Crystal  Case  Functional  Remark  Result
amorphous In-Ga-Zn oxide (In:Ga:Zn = 1:4:1)  Ga atom (bonded to 5 O; 2.81 Å from the defect) at an O vacancy (charge +2; the missing O was bonded to 1 In and 2 Ga; nearest metals Ga at 2.6 Å, In at 2.6 Å, Ga at 2.8 Å, Ga at 3.0 Å and Ga at 3.2 Å)  DFT-r2SCAN  not checked against measurements; a learned potential made the glass; without the cell's charged background, about 0.2 eV higher per unit of positive charge; with the core hole its sign may differ  initial-state ΔBE(Ga 1s) vs. the Ga mean in the defect-free film 0.23 eV; change in the atom's initial-state Ga 1s binding energy on introducing the defect 0.27 eV
In-Ga-O in the amorphous phase (In:Ga at. ratio 3:1)  O atom (bonded to 3 In; to 4 In without the defect; 3.12 Å from the defect) at an O vacancy with one H 3.2 Å away (charge -1; as H on metal; the missing O was bonded to 4 In; the metals nearest to the vacant site are In at 1.8 Å, In at 1.8 Å, In at 2.4 Å, In at 3.8 Å and In at 3.8 Å)  DFT-r2SCAN  not checked against measurements; a learned potential made the glass; metals trap two of the electrons, and in HSE06 such forms are almost never as stable as charge +1; without the cell's charged background, about 0.2 eV higher per unit of positive charge; with the core hole its sign may differ  initial-state ΔBE(O 1s) vs. the O mean in the defect-free film -0.69 eV; change in the atom's initial-state O 1s binding energy on introducing the defect -0.69 eV
body-centered cubic Ta  tantalum-vacancy-assisted migration of tantalum-site cobalt, path: the lowest for long-range travel  DFT-PBEsol  this method missed its lab check  lowest principal component of the activation elastic dipole tensor, transition state minus the orientation average of the ground state (positive if the crystal expands) 2.4 eV; intermediate principal value of the saddle-point elastic dipole tensor relative to the orientation-averaged ground state (positive = expansive) 2.4 eV; largest eigenvalue of ΔP<sub>ij</sub> = P<sub>ij</sub>(saddle) − ⟨P<sub>ij</sub>(ground state)⟩ averaged over orientations (positive for lattice expansion) 5.1 eV
2H-MoSe2 (P63/mmc) with Sb on 6.25% of the Se sites (2.0×10²¹ cm⁻³)  bulk layered crystal, periodic array of neutral dopants, at the undoped r2SCAN+rVV10 lattice, no spin-orbit coupling  LAK on r2SCAN+rVV10 geometries  not checked against measurements; the sampled k-points may miss some valleys  E<sub>V</sub> − E<sub>F</sub> (undoped host with the same number of holes in jellium) 0.471 eV
GaN(10-10) with coadsorbed NH<sub>2</sub> (one on each surface Ga) and H (one on each surface N)  etch step *Ga + *NH + HF(g) + NH3(g) → *Ga-F + *NH-H + NH3(g) (HF splitting its H-F bond over Ga and NH, with NH3 as the proton's relay), 0.99 nm² cell  RPBE//r2SCAN+rVV10  not checked against measurements; other bonds change too  ΔE<sub>rxn</sub> with reactants and products at infinite separation 0.50 eV; final-state energy relative to the separated reactants (products still adsorbed) 0.14 eV; energy required to desorb the volatile reaction product 0.37 eV
hydroxylated monoclinic HfO2(-111), with 2.3 terminal OH, 2.3 bridging OH and 2.3 H2O per nm²  surface O atom (bonded to 2 H and Hf; donating an H bond to O; 0.2 Å below the adsorbate-free surface's top heavy atom) beside intact adsorbed HfCl4, coverage 0.76 per nm²  r2SCAN on r2SCAN+rVV10 geometries  a bond of the surface opens  Bader charge on O in the ground state -1.28 e; Bader charge of O with the core hole (hole charge included) -0.84 e
reaction SiHCl<sub>3</sub>* → SiCl<sub>3</sub>* + H* on Si-terminated MnP-type RhSi(011) (axes b < a < c) precovered with 7.6 Cl per nm²  1.58 nm² cell  harmonic transition-state theory on RPBE//rev-vdW-DF2  the layer rearranges into a higher form than its reference, and a lower one may exist; may be too fast, as any rise to the separated fragments isn't counted; the reactant is unbound in this method, so this means little  log10 k<sub>fwd</sub> (s⁻¹) at 200 °C -16.2; log10 k<sub>fwd</sub> (s⁻¹) at 300 °C -11.5; log10 k<sub>fwd</sub> (s⁻¹) at 400 °C -8.1
OSG (SiCOH) with one methyl group per three Si atoms (modeled as Si<sub>30</sub>C<sub>10</sub>O<sub>55</sub>H<sub>30</sub>)  reaction Si-O + HBr → Si-Br + H-O of one molecule with one Si-O bond, at one 1.65 Å bond picked for a low transition state, with the attacked Si bonded to 3 O and 1 C, and the leaving O to 2 Si at an angle of 122° to the bond  rev-vdW-DF2 on r2SCAN+rVV10 geometries  barely checked against measurements; the glass is a bond-switching model; probably about 0.2 eV too low, to judge by coupled cluster on molecules  saddle-point energy (isolated molecule + pristine glass taken as zero) 0.64 eV; activation energy relative to the molecule's lowest-energy state next to the bond 1.11 eV